First-principles data

compound & system & theory & remark & core-level Ti 2p3/2 binding energy (from the vacuum level of the adsorbate-free surface, calibrated to one measured line) [eV] \\
\hline
clean (101)-oriented anatase-type TiO2 surface & surface Ti atom (bonded to 4 O, and to N of the adsorbate; 0.9 Å below the adsorbate-free surface's top heavy atom) beside the adsorbed product of the step Hf(NMe2)3* → Hf(NMe2)2* + NMe2* (earlier: Hf(NMe2)4 dissociates at its bond to NMe2), surface concentration Γ = 0.86 nm⁻² & r2SCAN ΔSCF on r2SCAN+rVV10 geometries & its lab check passed, but had no case like this; its calibration, in a metal, may not carry over; the product may have lower forms; less sure, as electrons probably drifted into a level that the hole pulls down; less sure for a transition metal in a compound & 462.55 \\